First-principles data

tetragonal TiRh4Be3 [P4/mmm, no. 123], (210) slab by r²SCAN → surface energy γ 2.62 J/m²
orthorhombic DyPt3Si2 [Imma, no. 74], (101) slab by r²SCAN → surface energy γ 0.96 J/m²
orthorhombic SrNdCuS3 [Pnma, no. 62], (101) slab by r²SCAN → surface energy γ 0.61 J/m²
rhombohedral Ca2PI [R-3m, no. 166], (10-17) slab by r²SCAN → surface energy γ 0.45 J/m²
orthorhombic TaNi3 [Pmmn, no. 59], (021) slab, spin polarisation off by r2SCAN+rVV10 → vacuum work function 4.84 eV
rhombohedral ordered Ga0.5Al0.5Sb [R3m, no. 160], Be_Al defect by a hydrogen-like model (on r2SCAN's band mass) (remark: a hydrogen-like estimate) → energy separation between the deepest defect level and the nearest band edge 0.03 eV, Be acceptor level above the valence band maximum 0.03 eV
monoclinic Y2O3 [C2/m] by HSE06 → computed E_g 5.63 eV [observed: Y2O3 (cubic, Ia-3): band gap 5.6 eV]
rhombohedral HfZr3O [R3, no. 146], (11-26) slab by r2SCAN+rVV10 → surface energy γ 2.07 J/m²
brownmillerite Sr2ScGaO5 by TASK → computed E_g^dir − E_g (TASK) 0.00 eV
trigonal CrTi2O6 [P-31m, no. 162] by GGA-PBEsol → shear modulus 135 GPa, Young's modulus 339 GPa
trigonal Mg18Zn17SnSe18S18 [P3m1, no. 156] by HSEsol → computed E_g 1.65 eV
Tl4P2O7 [P-3m1] by r2SCAN+rVV10 → shear modulus 18 GPa, Young's modulus 48 GPa
triclinic ScTi9N9 [P-1, no. 2], anion: N by r²SCAN → hydrolysis energy (forming NH3) -2.37 eV per H₂O
triclinic AgZn3InS5 [P1, no. 1] by r²SCAN (remark: no self-trapped carrier was found) → stabilisation energy of the self-trapped hole relative to the delocalised hole 0.00 eV
Mg13In3 [Amm2] by r²SCAN → bulk modulus B 42 GPa
cubic Zr4Pd2O [Fd-3m, no. 227] by r2SCAN+rVV10 → formation energy per atom -1.26 eV/atom